{"formula": "WPdPt6", "sg": "#123", "xc": "DFT-r2SCAN", "tungsten 5d occupation number per atom": 4.7, "occupied W 5d band centre relative to EF [eV]": -4.07, "palladium 4d occupation number per atom": 9.3, "occupied Pd 4d band centre relative to EF [eV]": -2.55, "platinum 5d occupation number per atom": 8.9, "occupied Pt 5d band centre relative to EF [eV]": -3.74}
{"formula": "La2Cu7Al3", "sg": "P2/m", "xc": "DFT-r2SCAN", "optical absorption per unit volume of a small spherical particle in water between 400 and 700 nm [μm²/μm³]": 21, "optical absorption per unit volume of a small spherical particle in water between 700 and 1350 nm [μm²/μm³]": 4.9}
{"formula": "V2MoS6", "sg": "#12", "xc": "r2SCAN+rVV10", "modulus of the molybdenum nuclear quadrupole coupling e²Qq/h [MHz]": 5.43, "highest Mo NQR frequency [MHz]": 1.59}
{"formula": "Y2MnFe", "sg": "R3m", "xc": "r2SCAN+rVV10", "imaginary part of the dielectric constant due to interband transitions at 3 eV": 10, "imaginary part of the dielectric constant due to interband transitions at 5 eV": 6.1}
{"formula": "PH4I", "sg": "#129", "xc": "r2SCAN+rVV10", "convex hull distance ΔE_hull [meV/atom]": 0.0, "cohesive energy [eV atom⁻¹]": 2.53, "mass density [g cm⁻³]": 2.98, "heat of formation with spin-orbit effects included [eV atom⁻¹]": -0.139, "experiment": "density 2.86 g/cm³ (tetragonal), formation enthalpy -16.7 kcal/mol (298 K)"}
{"formula": "Sr2Sb2O7", "sg": "#74", "xc": "DFT-r2SCAN", "mean Bader basin volume V_Bader of Sr [Å^3]": 16.4, "mean Bader basin volume V_Bader of Sb [Å^3]": 9.1, "mean Bader basin volume V_Bader of O [Å^3]": 14.2}
{"formula": "LiCdCoF6", "sg": "C2/c", "xc": "r2SCAN+U", "cadmium 4d occupation number per atom": 10, "VBM-referenced center of mass of the occupied Cd 4d partial DOS [eV]": -4.93, "cobalt 3d occupation number per atom": 6.6, "VBM-referenced center of mass of the occupied Co 3d partial DOS [eV]": -4.41, "fluorine 2p occupation number per atom": 5.7, "VBM-referenced center of mass of the occupied F 2p partial DOS [eV]": -2.24}
{"formula": "LiEr2(SO4)2F3", "sg": "#60", "xc": "DFT-r2SCAN", "remark": "4f levels left out", "calculated aV (lowest direct gap) [eV]": -3.90, "bulk modulus [GPa]": 87.2}